TaSnSe4 (tantalum tin selenide) (P-3m1), ε_biax = +1.5% in the (0001) plane by PBE+D3(BJ) -> unit cell dimension a 3.703 Å, unit-cell edge length c 12.03 Å, volumetric mass density 7.155 g/cc, nearest-neighbor distance averaged over all atoms 2.669 Å, minimum first-shell distance around Se 2.643 Å, maximum first-shell Se–neighbour separation r_max 2.694 Å
SrCaCd4Sb4 (strontium calcium cadmium antimonide) (P-3m1), ε_biax = +0.5% in the (0001) plane by DFT (PBEsol) -> unit cell dimension a 4.697 Å, unit-cell edge length c 15.17 Å, volumetric mass density 6.100 g/cc, nearest-neighbor distance averaged over all atoms 2.954 Å, minimum first-shell distance around Ca 3.226 Å, maximum first-shell Ca–neighbour separation r_max 3.226 Å
CaC2-type BaO2, ε_biax = +2% in the (110) plane by DFT (PBE) -> unit cell dimension a 3.850 Å, unit-cell edge length c 7.062 Å, volumetric mass density 5.375 g/cc, nearest-neighbor distance averaged over all atoms 1.929 Å, minimum first-shell distance around Ba 2.779 Å, maximum first-shell Ba–neighbour separation r_max 2.866 Å; vs experiment: unstrained BaO2 (C11, I4/mmm): a = 3.79 Å; unstrained BaO2 (tetragonal, I4/mmm): density 5.43 g/cm³
Li2Fe12P7 (lithium iron phosphide) (P-6) by DFT (PBE) -> unit cell dimension a 8.870 Å, unit-cell edge length c 3.547 Å